{"compound": "BaMgO2", "space_group": "P4/nmm", "system": "H_O center (6-fold site), substituted fraction x = 1/16", "method": "r2SCAN", "remark": "doubtful", "M_tot per cell [Bohr magnetons]": 0.082, "largest local magnetic moment (spin contribution) [Bohr magnetons]": 0.004}
{"compound": "CrGe", "space_group": "P6/mmm", "system": "(10-10) surface, 14.3 Å film", "method": "HISS", "calculated band gap [eV]": 0.0}